r2SCAN+rVV10 with HSE06 band edges run on R3̄c Al₂O₃ (0001)/Fm3̄m Li₂S (111) heterojunction finished: valence band step from Li₂S to Al₂O₃ = -1.21 eV, conduction band step from Li₂S to Al₂O₃ = 2.66 eV
r2SCAN+rVV10 with dielectric-dependent hybrid r2SCAN band edges run on Fd3̄m Si (110)/P4̄m2 Si₃Ge (112) [diamond structure (110)] heterojunction (remark: not checked against measurements) finished: valence band step from Si₃Ge to Si = -0.26 eV, conduction band step from Si₃Ge to Si = 0.05 eV [experiment: the interface of Si with Si0.75Ge0.25: conduction band offset 20 meV (Si0.75Ge0.25's edge is the higher, film, SiGe compressively strained on unstrained Si, type II, heavily doped, uncertainty at least 60 meV, X-ray photoelectron spectroscopy); the interface of Si0.75Ge0.25 with Si: valence band offset 0.13 eV (Si0.75Ge0.25's edge is the higher)]
r2SCAN run on Os₃Ta on top of a-ZrO₂ (remark: a learned potential made the glass; this method failed a lab check: effective work function on HfO₂) finished: EWF = 4.266 eV
r2SCAN+rVV10 with dielectric-dependent hybrid r2SCAN band edges run on I4̄2d MgSiAs₂ (110)/I4̄2d AgAlS₂ (110) heterojunction, fit 2 (remark: this method missed its lab check) finished: valence band step from AgAlS₂ to MgSiAs₂ = 1.51 eV, conduction band step from AgAlS₂ to MgSiAs₂ = -0.32 eV
r2SCAN+rVV10 run on Fm3̄m Co (111) on top of P3₁21 GaPO₄ (0001) finished: minimum atom–atom distance between film and substrate = 1.96 Å, interface dipole = -0.98 eV
r2SCAN+rVV10 with HSE06 band edges run on P63mc CdSe(11-20) on I-42d CuInS2(101) finished: valence band step from CuInS₂ to CdSe = -0.52 eV, conduction band step from CuInS₂ to CdSe = -0.25 eV
r2SCAN+rVV10 run on P2₁/c La₂Si₂O₇ (100) on top of P6₃/mmc BaAgSb (0001) finished: separation work = 1.23 J/m^2, minimum atom–atom distance between film and substrate = 2.57 Å, interface dipole = -0.24 eV
r2SCAN run on AuIr on top of a-HfO₂ (remark: a learned potential made the glass) finished: Φm of the separated electrode = 4.984 eV, work of separation with slabs frozen at the interface geometry = 0.622 J/m^2
r2SCAN+rVV10 run on film of K (110) on Ta-terminated Ta₂N (0001) (ε-Fe2N type) finished: ideal work of separation (W_sep) = 1.26 J/m^2, work of adhesion Wad (at most 2γ_metal) = 0.26 J/m^2, contact angle (CA) = 0 °, vertical distance across the interface = 3.16 Å
r2SCAN+rVV10 with HSE06 band edges run on Fm3̄m YP (100)/Pnnm OsAs₂ (101) interface (remark: this method failed a lab check: a barrier's change between two metals on one substrate) finished: electron Schottky barrier = 0.74 eV, hole Schottky barrier = 0.52 eV
r2SCAN+rVV10 run on Cmcm TiSi₂ (010) on top of Fddd RuGa₂ (010) finished: minimum atom–atom distance between film and substrate = 2.34 Å, interface dipole = -0.49 eV
r2SCAN run on Hf₅Ge₃/3C-SiC (110) metal-semiconductor junction finished: specific interface energy γi = 1.85 J/m^2
r2SCAN+rVV10 run on Fddd TiSi₂ (111) on top of P4/nmm SnO (001) (remark: this method failed a lab check: work of separation) finished: separation work = 0.50 J/m^2
r2SCAN+rVV10 run on Pnma NiGe(101) on P63mc CdSe(11-20) (remark: this method failed a lab check: work of separation) finished: separation work = 1.37 J/m^2
r2SCAN+rVV10 with dielectric-dependent hybrid r2SCAN band edges run on I4̄2d CuAlTe₂ (103)/I4̄2d AgAlSe₂ (103) heterojunction, fit 3 (remark: not checked against measurements) finished: valence band step from AgAlSe₂ to CuAlTe₂ = 1.24 eV, conduction band step from AgAlSe₂ to CuAlTe₂ = 0.70 eV
r2SCAN+rVV10 run on R3̄m YOF (0001) on top of Pm3̄m RuAl (111) (remark: this method missed its lab check) finished: zero-frequency relative permittivity of the film in the normal direction = 11.3
r2SCAN with HSE06 band edges run on IrSn on N-terminated diamond(110) (remark: this method failed its lab check) finished: electron Schottky barrier = 3.18 eV, hole Schottky barrier = 2.12 eV
r2SCAN with HSE06 band edges run on ZrN/H-terminated diamond (111) metal-semiconductor junction (remark: this method failed its lab check) finished: electron Schottky barrier = 4.19 eV, hole Schottky barrier = 1.11 eV
r2SCAN+rVV10 run on I4̄2d CdSnP₂ (100) on top of Fd3̄m ZnGa₂O₄ (100) finished: minimum atom–atom distance between film and substrate = 2.10 Å
r2SCAN+rVV10 with HSE06 band edges run on P4/nmm BaHI (001)/I4̄2m Cu₂HgGeS₄ (001) heterojunction finished: valence band step from Cu₂HgGeS₄ to BaHI = -0.97 eV, conduction band step from Cu₂HgGeS₄ to BaHI = 1.44 eV
r2SCAN+rVV10 run on bilayer with MoSeS on top of ZrS₂ finished: binding energy per unit area = 15.45 meV Å⁻², d_interlayer = 3.353 Å, interface dipole = -0.025 eV
r2SCAN+rVV10 with HSE06 band edges run on P6̄m2 WN (0001)/Pm3̄m Ca₃SnO (110) interface (remark: this method failed a lab check: a barrier's change between two metals on one substrate) finished: electron Schottky barrier = 0.62 eV, hole Schottky barrier = -0.38 eV
HSE06 + spin-orbit coupling run on AlAs₁₋ₓPₓ (x = 0.25)/Al₀.₅Ga₀.₅As₀.₅P₀.₅ interface (substrate: GaP(001)) finished: conduction band step from AlAs₀.₇₅P₀.₂₅ to Al₀.₅Ga₀.₅As₀.₅P₀.₅ = 0.265 eV, valence band step from Al₀.₅Ga₀.₅As₀.₅P₀.₅ to AlAs₀.₇₅P₀.₂₅ = -0.127 eV, computed bandgap of AlAs₀.₇₅P₀.₂₅ = 1.705 eV, computed bandgap of Al₀.₅Ga₀.₅As₀.₅P₀.₅ = 1.843 eV
r2SCAN+rVV10 run on Pnma SnSe (100) on top of P6₃/mmc Sc₂O₂S (0001) finished: separation work = 0.42 J/m^2, minimum atom–atom distance between film and substrate = 2.92 Å, interface dipole = -0.13 eV
r2SCAN+rVV10 with HSE06 band edges run on bilayer with SbI₃ on top of phosphorene (remark: this method failed a lab check: barrier for holes) finished: valence band step from SbI₃ to phosphorene = 1.050 eV
r2SCAN+rVV10 run on film of CuZn (110) on YF₃ (001) (β-YF3 type) (remark: this method failed a lab check: a work of adhesion's change between two substrates) finished: ideal work of separation (W_sep) = 0.52 J/m^2, work of adhesion Wad (at most 2γ_metal) = 0.52 J/m^2, contact angle (CA) = 133 °
r2SCAN+rVV10 run on monolayer h-BN on Pd(110) finished: unrelaxed interfacial cleavage energy = 0.737 J/m^2, out-of-plane spacing between the 2D layer and the electrode = 2.484 Å, contact work function = 4.844 eV, change in E_vac after adding the 2D layer = -0.998 eV
a dielectric-dependent hybrid + spin-orbit coupling run on SrSnₓTi₁₋ₓO₃ (x = 0.5)/SrₓPb₁₋ₓTiO₃ (x = 0.5) interface (substrate: KTaO₃(001)) (remark: this method failed a lab check: barrier for electrons) finished: conduction band step from SrSn₀.₅Ti₀.₅O₃ to Sr₀.₅Pb₀.₅TiO₃ = -1.313 eV
r2SCAN+rVV10 run on P4₁32 Ta₃Al₂C (110) on top of Fm3̄m NiSi₂ (111) finished: separation work = 3.28 J/m^2, minimum atom–atom distance between film and substrate = 2.41 Å, contact potential difference = -0.55 eV
r2SCAN+rVV10 with HSE06 band edges run on P213 RuGe(100) on P63/mmc BaNiO3(11-20) finished: valence band step from BaNiO₃ to RuGe = 2.51 eV, conduction band step from BaNiO₃ to RuGe = -0.14 eV
r2SCAN+rVV10 run on Pnma NiSi(111) on P63/mmc Ti3SiC2(10-12) finished: separation work = 3.22 J/m^2, minimum atom–atom distance between film and substrate = 1.84 Å, contact potential difference = 0.18 eV
r2SCAN+rVV10 with HSE06 band edges run on Pca2₁ ZrO₂ (100)/P2₁/c La₂SiO₅ (100) heterojunction finished: valence band step from La₂SiO₅ to ZrO₂ = -0.68 eV, conduction band step from La₂SiO₅ to ZrO₂ = -1.42 eV